First-principles data

formula  symmetry  system  functional  remark  result
cubic Ba8O7  No. 225  -  optB86b-vdW  -  cell volume per atom 22.5 Å3/atom
monoclinic Nb2S  No. 12  -  r2SCAN, from the optical spectrum  -  plasma frequency ωp of the free electrons 2.65 eV
tetragonal In2Ir2Ac(110) surface  No. 139  -  r2SCAN+rVV10  -  work function φ 3.89 eV
rock-salt MgS  Fm-3m  -  perturbation theory (r2SCAN)  -  AMSET input high-frequency relative permittivity 4.9
monoclinic P2Te3O11  No. 14  -  r2SCANh  -  computed energy band gap 4.84 eV
YHf4N5  I4/m  -  r2SCAN meta-GGA  -  bulk modulus K 257 GPa
rhombohedral Sc4N3(01-18) surface  No. 166  -  r2SCAN meta-GGA  -  work function φ 2.50 eV
orthorhombic Bi2Sr5Sb2  No. 64  -  r2SCAN+rVV10  -  density 5.61 g cm⁻³; E_compound − E_competing phases 8 meV atom⁻¹; cohesive energy of the solid 3.44 eV atom⁻¹
monoclinic ZnHg2Te3(010) surface  No. 9  -  r2SCAN+rVV10  -  surface energy σ 0.30 J m-2
triclinic ordered ReSe0.5S1.5  No. 2  -  r2SCAN+rVV10  -  density 7.93 g cm⁻³; E_compound − E_competing phases 3 meV atom⁻¹; cohesive energy of the solid 5.27 eV atom⁻¹
orthorhombic Ga2CaLi3  No. 63  spin-orbit: if heavy  r2SCAN meta-GGA  -  phonon-limited resistivity at 300 K along the most conductive direction (r2SCAN, with any spin-orbit correction) 27.30 uOhm cm; resistivity anisotropy ρ_max/ρ_min (r2SCAN, with any spin-orbit correction) 4.35; phonon-limited resistivity at 77 K from the Ziman formula (r2SCAN, including any spin-orbit correction) 7.15 uOhm cm; temperature coefficient of the phonon-limited resistivity at 300 K (r2SCAN, with any spin-orbit correction) 0.364 % per K; electron Drude lifetime τD at T = 300 K from r2SCAN, with spin–orbit correction if any 7.7 fs; r²SCAN intraband plasma frequency with spin-orbit coupling correction, if any 3.91 eV
tetragonal Au2NbTa2  No. 139  -  r2SCAN meta-GGA  -  magnetic moment 0.00 μB/atom
BiGaO3  Pcca  (101) surface  r2SCAN meta-GGA  -  surface energy σ 0.69 J m-2
monoclinic Ag2SiS3  No. 14  -  DFT (PBEsol)  -  fraction of the positive contribution to thermal expansion canceled by modes with negative Grüneisen parameters at 300 K (PBEsol) 0.00 %; PBEsol linear thermal expansivity along the direction of lowest expansion at 300 K -9.6 10⁻⁶/K; largest eigenvalue of the PBEsol thermal expansion tensor αij at 300 K 40.8 10⁻⁶/K
orthorhombic BiTi3  No. 63  -  r2SCAN meta-GGA  -  site magnetic moment (max.) 0.79 μB; μ_0M_s 0.00 T; absolute spin polarisation at the Fermi level 0.00 %; magnetic energy difference ΔE = E_other − EFM (lowest-energy other order) -31 meV per magnetic atom
tetragonal Be3ZnTe4  No. 121  temperature: 300  r2SCAN meta-GGA  -  κL along c at 300 K (r2SCAN-BTE) 20.14 W m-1 K-1
monoclinic BeAg2SiS4(032) surface  No. 7  -  r2SCAN+rVV10  perhaps lowered by a distortion  surface energy σ 0.48 J m-2
tetragonal protactinium diphosphide  No. 129  -  r2SCAN+rVV10  -  ωp,mid/ωp,max (principal values) 1; solar absorptivity of a planar surface 48 %; light transmittance τv of a layer of thickness 10 nm under daylight illumination 18 %; negative of the ratio of the real to the imaginary part of the permittivity at 633 nm 0.00; reflectance (633 nm) 50 %; variation of reflectance R with polarisation at 633 nm 1 points
hexagonal GaBa3N3  No. 176  -  AMSET without the carriers' screening of phonons (r2SCAN's bands fitted to HSE06's, with spin-orbit coupling)  -  ratio of POP to total scattering rate for holes in the pristine crystal at T = 900 K 98 %; ratio of the maximum p-type power factor along the best axis to the worst-axis power factor at the same carrier concentration (AMSET, 900 K) 14.3; AMSET best-axis power factor S²σ at optimal hole doping at 900 K 17.7 μW/(cm K²); σ (p = 10¹⁹ cm⁻³, 900 K, AMSET) 3 S/cm; AMSET-calculated mobility at 900 K for a hole concentration of 10¹⁹ cm⁻³ 2 cm² V⁻¹ s⁻¹
monoclinic Ta2Zn3O8  No. 15  temperature: 300, grain: 1  r2SCAN meta-GGA  -  κL along c at 300 K (r2SCAN-BTE) 5.66 W m-1 K-1
orthorhombic AlCa3  No. 62  -  r2SCAN, from the Fermi surface  -  mean plasma energy ħω_p 1.28 eV
AgHg2InTe4  I-42m  temperature: 300  Boltzmann equation in the hybrid HSE06+D3  -  HSE06-BTE ⟨κl⟩ at 300 K 0.933 W m-1 K-1; smallest principal value of the HSE06 BTE lattice thermal conductivity tensor at 300 K 0.80 W m-1 K-1; lattice thermal conductivity anisotropy ratio κ_max/κ_min at 300 K (BTE, HSE06) 1.26; phonon ⟨Γ/ω⟩ at 300 K (HSE06, BTE) 4.07 %; HSE06 BTE fraction of phonon thermal conductivity arising from intermode tunneling at 300 K 8.68 %
hexagonal Pd5Ca  No. 191  -  r2SCAN with the coupling to phonons  -  Sommerfeld coefficient γ (r2SCAN, SOC-corrected where applicable) 17.67 mJ/(mol K²)
PtAu3  R-3m  -  r2SCAN meta-GGA  -  formation energy per atom 0.01 eV atom⁻¹
monoclinic Th4LaAs5  No. 12  -  r2SCAN meta-GGA  -  formation energy per atom -1.66 eV atom⁻¹
monoclinic V6SiC3  No. 11  -  r2SCAN meta-GGA  -  imaginary part of the interband dielectric function averaged over 800–2500 nm 43.4; spectrally averaged (700–1350 nm) volume-normalised absorption of a small nanosphere in water 4.4 μm² per μm³; spectrally averaged (400–700 nm) volume-normalised absorption of a small nanosphere in water 14.3 μm² per μm³
wurtzite zinc telluride  -  -  HSE06 hybrid DFT  -  Nv*K* for holes (HSE06) 0.9; HSE06 hole effective mass along the lightest direction 0.40 m_0; largest eigenvalue of the HSE06 hole effective mass tensor 0.88 m_0; smallest HSE06 direct gap between the top two valence bands near the band edge 0.05 eV; assured hole complexity factor calculated with the HSE06 hybrid functional 0.9; assured hole DOS mass mdh calculated with the HSE06 hybrid functional 0.45 m_0
orthorhombic NbPSe  No. 71  -  DFT (PBEsol)  -  shear modulus 82 GPa; E 207 GPa
MnGe2  I4/mcm  -  r2SCAN+DMFT at 600 K with a fixed double counting, paramagnetic, with an assumed rate for phonons  -  DMFT resistivity at 600 K 102 uOhm cm
monoclinic CdCu2GeSeS3  No. 8  -  r2SCAN meta-GGA  -  density 4.92 g cm⁻³; E_compound − E_competing phases 14 meV atom⁻¹; cohesive energy of the solid 3.51 eV atom⁻¹
hexagonal Au3Pd2Sr3  No. 189  -  r2SCAN, from the optical spectrum  -  plasma frequency ωp of the free electrons 4.44 eV
trigonal ScBiTeO6  No. 163  -  r2SCAN+rVV10  -  formation energy per atom -2.02 eV atom⁻¹